## trigonal Sn4Ge11Si [P3m1, trigonal], V(Sn) (q = 0) center (site 2 of 4), vs. pure elements, 48 atoms/cell
rSCAN results
remark: doubtful: it includes the strain energy of another functional's geometry
defect formation enthalpy ΔHf: -0.26 eV

## KIn2F7 [Cmmm]
PBEsol results
formation energy: -2.61 eV/atom

## monoclinic HfMoO5 [C2/c, monoclinic]
CHGNet 0.3.0+D3(BJ) (machine-learned potential) results
Voigt–Reuss–Hill shear modulus: 21.41 GPa
Young's modulus (Voigt–Reuss–Hill average): 54.42 GPa
highest Gamma-point phonon wavenumber of the calculated cell: 940.8 1/cm
νH: 0.271
longitudinal sound velocity vl (polycrystalline): 3.603 km s⁻¹
transverse wave speed cT in a polycrystalline solid: 2.019 km s⁻¹

## hexagonal Sr3AuIn3Ge2 [P-62m, hexagonal]
HSE06 results
density of states within about 0.2 eV of the Fermi energy: 0.197 states/eV per atom